SmPO4 (P21/c): calculated and measured properties

Static dielectric constant: calculated: r2SCAN+D3 10.8; B3LYP 11.5; RPBE 13.8; PBE0 11.1; LDA 10.9; PBE+D3 11.8; r2SCAN+D4 10.8; PBEsol 11.6; HSE06 11.3; r2SCANh 10.7; r2SCAN+rVV10 10.7; r2SCAN 11; HSE06+D3 10.6; PBE 12.4 | measured: 11.1 (ceramic, at microwave frequency)